compound & space group & system & method & remark & distance between Ar and its nearest neighbor O in the +1 charge state [Å] & distance between Ar and its nearest neighbor O in the 0 charge state [Å] & distance between Ar and its nearest neighbor O in the -2 charge state [Å] \\
\hline
WO3 & P21/c & interstitial Ar & DD-RSH-CAM & this charge state isn't settled & 2.46 & 2.60 & 2.62 \\